First-principles data

Si0.5Ge0.5(100), with OH on each dimer's Si and H on its Ge, on alternate sides of the row, after replacing 0.8 OH per nm² by Cl, surface unit cell of 1.23 nm² by r2SCAN+rVV10 (remark: one random arrangement of the alloy) -> q_Ge from Bader analysis before modification, averaged over surface Ge that will bond to 1 added Cl 0.11 e, avg. Bader partial charge, surface Ge carrying 1 added Cl, after modification 0.19 e, mean length of the intact back bonds to Ge, Si before the modification (surface Ge bonded to 1 Cl of the added atoms) 2.436 Å, mean length of the intact back bonds to Ge, Si after the modification (surface Ge bonded to 1 Cl of the added atoms) 2.436 Å
zinc blende GaN with Hf on 6.25% of the cation sites and compensating vacancies on 2.08% of the cation sites, stress-free, one quasi-random Ga44Hf3N48 cell by HSE06 on r2SCAN+rVV10 geometries (remark: not checked against measurements) -> valence band offset relative to the wurtzite phase (anion-aligned) -0.24 eV, conduction band minimum relative to that of the wurtzite phase, anion-aligned -0.18 eV
NH3* dissociation to NH2* and H* on the Ru(0001) surface at a Cp precoverage of 1.9 nm⁻², 1.59 nm² surface supercell by r2SCAN+rVV10//rev-vdW-DF2 (remark: the same calculation in rev-vdW-DF2 missed its lab check on clean surfaces' barriers; the clean surface's cell may differ in width) -> TS energy shift, covered minus clean surface, gas-referenced 0.27 eV
amorphous InGaZnO4 of low density (5.24 g/cm³), Ga atom (bonded to 4 O; 3.20 Å from the defect) at interstitial H (charge -1; as a hydroxyl; nearest metals Ga at 2.6 Å, In at 2.7 Å, In at 2.7 Å, In at 2.9 Å and Zn at 3.0 Å) by LAK on r2SCAN geometries (remark: such values missed their lab check; a learned potential made the glass; metals trap two of the electrons, and in HSE06 such forms are almost never as stable as charge +1; includes a lasting rearrangement of the glass) -> ⁷¹Ga C_Q -14.5 MHz
isolated neutral Cd–Hf atom pair, lowest-energy electronic state found by scalar-relativistic r2SCAN -> highest occupied molecular orbital energy at a separation of 0.4 Å -4.54 eV, highest occupied molecular orbital energy at a separation of 0.45 Å -4.31 eV, highest occupied molecular orbital energy at a separation of 0.5 Å -3.42 eV, highest occupied molecular orbital energy at a separation of 0.6 Å -3.96 eV, highest occupied molecular orbital energy at a separation of 0.7 Å -4.29 eV, highest occupied molecular orbital energy at a separation of 0.8 Å -4.34 eV
AlCl3 on bare beta-Si3N4(0001), associative (non-dissociative) adsorption at 0.67 nm⁻² by r2SCAN+rVV10 in VASP (remark: not checked against measurements; counts from the monomer, though the vapour can be largely dimers; the surface is metastable, as it has a lower form; at best metastable, as a reacted form is lower in r2SCAN+rVV10) -> E_ads (negative for stable adsorption) -4.25 eV
a-HfO2 with a surface OH coverage of 6.7 per nm², reaction [C4H10O3P]H* + Hf(OtBu)4 → [C4H10O3P]Hf(OtBu)3* + tBuOH (Hf(OtBu)4 = tetrakis(tert-butoxo)hafnium) at a full inhibitor layer of butylphosphonic acid (bound by BuPO3H2 + OH* → PC4H10O3* + H2O; 3.3 per nm²), 1.19 nm² supercell, gas pressure 10 Pa by transition-state theory on rev-vdW-DF2//r2SCAN+rVV10 (remark: not checked against measurements; crowded by its periodic images; one patch of a glass that a learned potential made; with estimated vibrations) -> log10(net TOF / s⁻¹) at 150 °C, without competing reactions -16.2, log10(net TOF / s⁻¹) at 250 °C, without competing reactions -14.4, log10(net TOF / s⁻¹) at 350 °C, without competing reactions -13.2
a-WO3 with 4.1 OH/nm² (W native oxide model), reaction Mo(NtBu)2(NMe2)2 → Mo(NtBu)2(NMe2)* + NMe2* (Mo(NtBu)2(NMe2)2 = bis(tert-butylimido)bis(dimethylamido)molybdenum), 1.46 nm² surface unit cell by r2SCAN+rVV10 (remark: one patch of a glass that a learned potential made) -> Bader charge on the reacting W atom in the transition state 3.00 e, Bader charge on the reacting O atom in the transition state -1.08 e, Bader charge on the reacting Mo atom in the transition state 2.31 e, Bader charge on the reacting N atom in the transition state -1.18 e
the gas-phase dissociative ionization e⁻ + Me2O → CH2OMe⁺ + H + 2 e⁻, parent molecule: dimethyl ether by r2SCAN-D4//ωB97X-D3(BJ) -> thermochemical threshold at 0 K 11.03 eV
Si(nPr)(OMe)3 adsorbed on amorphous Si2N2O with 1.7 NH2, 3.4 OH and 3.4 NH per nm², coverage 0.85 per nm², intact by r2SCAN+rVV10 (remark: one small patch, and a learned potential made the glass; the surface is metastable, as it has a lower form) -> Q_Bader(adsorbate), net 0.01 e, adsorption-induced vacuum level shift -0.51 eV
As2Se3 (arsenic triselenide) (C2/m), W at the As position, Wyckoff position 4i, 6-fold coordinated by Se, average bond length 2.68 Å by r2SCAN+rVV10 -> nearest-neighbor W-As distance (charge state -4) 2.39 Å, W displacement from the ideal lattice site, charge state -4 0.51 Å
ferroelectric lithium tantalate (R3c), W at the Ta position by DFT-HSE06 (remark: spin-orbit coupling matters here, and is left out; a less sure level; less sure for a partly filled d or f shell; the host's gap is unsure) -> E(+1/0) - E_VBM 4.22 eV, E_CBM - E(+1/0) 1.26 eV, E(0/-1) - E_VBM 4.50 eV, E_CBM - E(0/-1) 0.98 eV, E(-1/-2) - E_VBM 4.80 eV, E_CBM - E(-1/-2) 0.68 eV
zinc-blende GaP (F-43m), Sn on Ga's site, charge +1, no free-carrier scattering by r2SCAN + T-matrix and Boltzmann transport (remark: this method missed its lab check on dopants that give free carriers; the defect's scattering is probably a little low) -> defect concentration giving Δκ_L/κ_L,0 = −10% at 300 K 8.7e+18 cm⁻³, defect concentration giving Δκ_L/κ_L,0 = −50% at 300 K 1.5e+20 cm⁻³
Cu (copper) (Fm-3m), Ti_Cu–P_Cu defect pair, separated by 3.57 Å, their lattice sites by 3.57 Å, 4 host atoms adjacent to both, 108-site supercell by DFT-r2SCAN (remark: this method missed its lab check on indium's pairs in Cu and Ag) -> E_b (positive if bound) -0.096 eV
gaseous SbO2Cl, name: chlorodioxoantimony by ωB97M-V//ωB97X-D3(BJ) -> proportion of O 2p character in the vertically ionised molecular orbital 91 %, proportion of Cl 3p character in the vertically ionised molecular orbital 5 %, r.m.s. radius of the orbital that loses an electron on vertical ionisation 1.3 Å
diamond (carbon), Pd at a substitutional site, defect charge -1, spin moment 3 μ_B, concentration 1·10²⁰ cm⁻³, neglecting scattering by free electrons and holes by HSE06 (partly with r2SCAN force constants) + T-matrix and Boltzmann transport (remark: the same calculation in r2SCAN missed its lab check on dopants that give free carriers; leaves out scattering by the defect's spin or reorientation; from a small supercell, whose images affect the defect strongly) -> thermal conductivity (lattice part, 200 K) 743 W/mK, thermal conductivity (lattice part, 400 K) 507 W/mK, thermal conductivity (lattice part, 600 K) 451 W/mK
gas-phase dissociative electron attachment e⁻ + Si(tBu)F2 → Si(tBu)F⁻ + F by PBE0-D3(BJ)//ωB97X-D3(BJ) (remark: not checked against measurements) -> thermochemical threshold at 0 K 4.56 eV
a-SiO2 with a surface OH coverage of 4.1 per nm², reaction O-H* + APTES → O-Si(OEt)2(C3H8N)* + EtOH (APTES = (3-aminopropyl)triethoxysilane), 1.45 nm² surface unit cell by r2SCAN+rVV10 (remark: one patch of a glass that a learned potential made; the slab has a lower form) -> Si–O bond length of the newly formed bond in the product 1.65 Å
an O vacancy holding one H in amorphous In-Ga-Zn oxide (In:Ga:Zn = 1:2:1), charge -1, with H bonded to Ga at 1.59 Å, In at 1.95 Å, and 2.66 Å from the nearest O by DFT-r2SCAN (remark: a learned potential made the glass; this method's wavenumbers just missed their lab check) -> highest harmonic vibrational frequency of H 1854 1/cm, net atomic charge of H from Bader analysis -0.45 e
freestanding (011)-oriented ZrO2 thin film 8 cation layers thick, cut from the ferroelectric orthorhombic Pca2_1 phase, polar axis along c, 3 HF adsorbed on each surface per 38 Å² cell by r2SCAN+rVV10 (remark: not checked against measurements) -> parent bulk phase energy with the monoclinic (P21/c) bulk set to zero 34.8 meV per cation
gas-phase dissociation Rh(Me-amd)(cod) → Rh(Me-amd) + cod, Me-amd: N,N'-dimethylacetamidinato, cod: 1,5-cyclooctadiene by ωB97M-V//ωB97X-D3(BJ) (remark: not checked against measurements; a ground state's spin is unsure) -> bond dissociation energy D_0 3.54 eV
amorphous indium gallium zinc oxide with an atomic ratio of In:Ga:Zn = 1:3:6, Zn atom (bonded to 4 O; 3.13 Å from the defect) at interstitial H (charge -1; as H on metal; nearest metals Zn at 1.6 Å, Zn at 1.7 Å, Zn at 2.7 Å, Zn at 3.0 Å and Zn at 3.0 Å) by DFT-r2SCAN (remark: not checked against measurements; a learned potential made the glass; usually not the lowest form at this charge; without the cell's charged background, about 0.2 eV higher per unit of positive charge; with the core hole its sign may differ) -> initial-state contribution to the Zn 1s binding energy shift from the average over Zn atoms in the defect-free film -0.37 eV, Zn 1s BE shift (initial state only, same atom, defective minus pristine) 0.08 eV
BN (F-43m), Se on N's site at the intrinsic stacking fault on (111), charge +1 by DFT-r2SCAN -> QTAIM charge of Se in the site adjacent to the fault plane -1.23 e, nearest-neighbor distance of Se on the site nearest the fault plane 1.849 Å, QTAIM charge of Se at a site remote from the fault -1.24 e, shortest bond length of Se in the bulk-like region away from the fault 1.843 Å
sublimation 1/2 Al2(OSiMe3)2H4(s) → AlC3H11OSi(g), crystal of discrete molecules packed in C2/c, 2 f.u. in the primitive cell by r2SCAN+rVV10//rev-vdW-DF2 (remark: the same calculation in rev-vdW-DF2 missed its lab check on differences between like compounds) -> electronic energy change on sublimation (no vibrational terms) 191.0 kJ mol⁻¹, estimated sublimation enthalpy ΔH_sub at 298 K (static ΔE_sub − 2RT) 186.0 kJ mol⁻¹
ZnO (zinc oxide) (P63mc), I_1 stacking fault on (0001), 2% in-plane biaxial compression by HSE06 on r2SCAN geometries -> potential energy offset for electrons across the fault, cation-face side minus anion-face side -0.063 eV
amorphous indium gallium zinc oxide with an atomic ratio of In:Ga:Zn = 1:4:1, O atom (neighbours Ga at 1.85 Å (which has 3 O), Zn at 1.95 Å (4 O), In at 2.06 Å (6 O); 3.23 Å from the defect) at an O vacancy (charge 0; the missing O was bonded to 3 Ga; nearest metals Ga at 1.4 Å, Ga at 1.6 Å, Ga at 2.1 Å, Ga at 2.8 Å and Ga at 3.4 Å) by DFT-r2SCAN (remark: such values missed their lab check; a learned potential made the glass) -> ¹⁷O quadrupolar coupling constant C_Q 5.20 MHz, asymmetry η_Q of the quadrupole coupling tensor 0.63
gas-phase dissociative electron attachment e⁻ + c-C4H8 → C4H7⁻ (SMILES [CH]1CCC1) + H, parent molecule: cyclobutane by r2SCAN-D4//ωB97X-D3(BJ) (remark: not checked against measurements) -> thermochemical threshold at 0 K 4.22 eV
clean W(110), reaction MoOF4 → MoF4* + O* at a full inhibitor layer of bis(dimethylamino)dimethylsilane (bound by SiMe2(NMe2)2 → SiC4H12N* + C2H6N*; 1.3 per nm²), less one molecule per cell,, 1.48 nm² surface unit cell by optB88-vdW//r2SCAN+rVV10 (remark: not checked against measurements) -> TS energy relative to separated reactants -4.04 eV, E_TS(inhibited) − E_TS(uninhibited), each at its best site -0.40 eV, reaction energy to the adsorbed products, relative to the separated reactants -4.80 eV
originally adsorbate-free Ge(100) with buckled dimer rows in p(2×2) order, with 3.1 N nm⁻² added by adsorption, reaction NH3(g) → N(surface) + 3/2 H2(g), surface unit cell of 1.28 nm² by RPBE//r2SCAN+rVV10 (remark: r2SCAN+rVV10 missed its lab check on metals; a rebuilt layer, which a real surface needn't reach) -> mean differential reaction energy over the range from zero to this coverage 1.29 eV
3C-SiC (F-43m), Bi on Si's site by DD-RSH-CAM (remark: a further charge may be stable; this method missed its lab check) -> highest stable charge q 1 e, lowest stable defect charge state 0.00 e
zinc-blende InAs (F-43m), I on As's site, in the growth that favours it most, with chemical potentials relative to the elements of -1.06 eV for I and -0.72 eV for As by r2SCAN+rVV10 with HSE06 band edges + a hydrogenic model with r2SCAN's band mass (remark: not converged with the cell's size; not checked against measurements) -> formation energy (charge +1, Fermi level at VBM) 0.40 eV, formation energy (charge 0, Fermi level at VBM) 0.82 eV
hexagonal lanthanum oxide, Ni interstitial defect by DD-RSH-CAM (remark: a lower state may be missing; this method missed its lab check on levels) -> no-phonon line energy for hole trapping by the defect in charge state +1 4.31 eV, relaxation energy for hole capture in charge state +1 1.83 eV, avg. phonon energy (h⁺ capture at q = +1) 41 meV, classical barrier ΔE_b for non-radiative hole capture in the +1 charge state 0.85 eV, vertical emission energy for radiative hole capture by the +1 state 2.49 eV, emission bandwidth at 300 K for hole capture by a center of charge +1 0.79 eV